Simulation summary

Calculations on SrCaO2 (space group R-3m) with DFT (r2SCAN) yield a hole self-trapping energy of 0.31 eV and a depth of the self-trapped hole's level of 1.10 eV.

Calculations on CsAlSiO4 (space group F-43m) with DFT (r2SCAN) yield a hole self-trapping energy of 0.50 eV and a depth of the self-trapped hole's level of 1.44 eV.

Calculations on Zn2P2O7 (space group C2/c) with DFT (r2SCAN) yield a hole self-trapping energy of 0.69 eV and a depth of the self-trapped hole's level of 2.42 eV.

With DFT (r2SCAN), we obtain for CaAl2ThO6 (space group P21/m) a hole self-trapping energy of 0.43 eV and a depth of the self-trapped hole's level of 1.48 eV.